Calculated properties

SrWO4 in C2/c, Sc substituting for Sr, 1 in 4 / r2SCAN (remark: doubtful: differences from other cells or methods may come from unequal k-meshes, smearings or other settings) / largest spin moment on one atom: 0.364 μB